Computed values

Crystal & Space group & Case & Theory & Calculated energy band gap [eV] \\
\hline
trigonal cesium potassium iodide (Cs$_2$KI$_3$) & No. 164 & (11$\bar{2}$0)-oriented surface, slab thickness = 10.5 Å & EV93 & 3.34 \\